| crystal | case | theory | remark | O 1s core ionization energy (relative to the vacuum level of the surface with no adsorbate, calibrated using one experimental peak) [eV] | O 1s relative binding energy (substrate line set to zero) [eV] | O 1s core-level shift excluding final-state screening, relative to the same line of the substrate [eV] | final-state (screening) contribution to the O 1s binding energy shift from the substrate line [eV] |
|---|---|---|---|---|---|---|---|
| α-cristobalite SiO$_{2}$ (101) with silanol number α$_{OH}$ = 4.9 nm⁻² (single silanols) | O atom (in C4H10AlO4; bonded to O and C; accepting an H bond from O) of the adsorbed product of the step O-AlMe(OiPr)* + O3 → O-Al(OiPr)(CH2-OOOH)* (earlier: AlMe2(OiPr) monomer binds at O-H and loses Me as CH4), coverage 0.61 per nm² | r2SCAN ΔSCF on r2SCAN+rVV10 geometries | its lab check passed, but had no case like this; the product may have lower forms | 540.00 | 2.03 | 2.37 | -0.34 |